Simulation summary

With PBE0-D3(BJ), we obtain for the gas-phase reaction AgCl(vtms) → AgCl + SiMe3(vinyl) (vtms: vinyltrimethylsilane) a shortest Ag–C bond distance to the departing ligand in the reactant of 2.252 Å, a longest Ag-C bond length to the leaving ligand in the reactant of 2.255 Å, a total WMBO to the leaving ligand of 0.49, a Σq_Bader over the atoms of the leaving ligand, reactant state of 0.14 e and a De to unrelaxed fragments of 142 kJ/mol. With PBE0-D3(BJ), we obtain for the gas-phase reaction AgCp → Ag + Cp a shortest Ag–C bond distance to the departing ligand in the reactant of 2.159 Å, a longest Ag-C bond length to the leaving ligand in the reactant of 3.427 Å, a total WMBO to the leaving ligand of 0.88, a relaxed force constant (1/compliance constant) of the scissile bond of 126 N/m, a Σq_Bader over the atoms of the leaving ligand, reactant state of -0.37 e and a De to unrelaxed fragments of 172 kJ/mol. With PBE0-D3(BJ), we obtain for the gas-phase reaction Ag(hfac)(vtms) → Ag(hfac) + SiMe3(vinyl) (hfac: hexafluoroacetylacetonato, vtms: vinyltrimethylsilane) a shortest Ag–C bond distance to the departing ligand in the reactant of 2.209 Å, a longest Ag-C bond length to the leaving ligand in the reactant of 2.212 Å, a total WMBO to the leaving ligand of 0.61, a Σq_Bader over the atoms of the leaving ligand, reactant state of 0.11 e and a De to unrelaxed fragments of 156 kJ/mol.